Simulation summary

* hexagonal yttrium disilicide: r2SCAN computed VBM–CBM gap 0.0 eV [measured: YSi2 (phase not stated): band gap = 0 eV (metallic, no gap)]
* WRu2Ni in #123, uniaxial strain ∥ [001]: +2%: HSE06 computed VBM–CBM gap 0.0 eV
* Ca2TaO3 in C2/m, on the lattice of Ca2VO3: HSE06 (remark: doubtful: a missing or small moment may come from starting with too little spin, or none) computed VBM–CBM gap 0.0 eV
* MgPb2Zn2Se5 in #119: r2SCAN computed VBM–CBM gap 0.6 eV
* CaHfF6 in Fm-3m: HSE06 computed VBM–CBM gap 9.5 eV
* titanium orthosilicate in #20, in the SnSiO4 lattice: r2SCAN50+SOC computed VBM–CBM gap 9.7 eV
* iron diarsenide in #140: LDA computed VBM–CBM gap 0.0 eV [measured: FeAs2 (marcasite, Pnnm): band gap = 0.2 eV]
* Nb2WVC4 in #8: HSE06 computed VBM–CBM gap 0.0 eV